DFT results

We ran r2SCAN+rVV10 on a shorted capacitor of polar (Pca21) Hf0.5Zr0.5O2 (111) between Pt(111) electrodes (6 cation planes thick, ordered alloy, fcc Pt strained to fit the film, abrupt single-domain model, polarization counted from cubic fluorite, with 1/2 H added for each outermost cation at its top interface, polarized toward the top interface, at the interface that the polarization points toward) (remark: not checked against measurements; an electrode reconstructed) and found that its signed distance from the film's outermost cation plane to its outermost oxygen atom (outward positive) is 0.85 angstrom.
When a shorted capacitor of polar (Pca21) Hf0.5Zr0.5O2 (001) between O-ended RuO2(100) electrodes (8 cation planes thick, ordered alloy, rutile RuO2 strained to fit the film, abrupt single-domain model, polarization counted from cubic fluorite, with 1/2 H added for each outermost cation at its top interface, polarized away from the top interface, at the interface that the polarization points away from) is calculated with r2SCAN+rVV10 (remark: not checked against measurements; the film reconstructed here), the signed distance from the film's outermost cation plane to its outermost oxygen atom (outward positive) is 1.36 angstrom.